Computed values

According to r2SCAN+rVV10, Cl$_{2}$Hg$_{2}$P [#12] has a theoretical density of 7.09 g/cc and a cohesion energy of 2.16 eV per atom.